Simulation summary

orthorhombic PtCaGe2 in Immm, #71
functional: r2SCAN
Pt d-orbital contribution to N(EF): 0.195 per eV per Pt atom

CaPtIn2 in Cmcm
functional: r2SCAN
Pt d-orbital contribution to N(EF): 0.183 per eV per Pt atom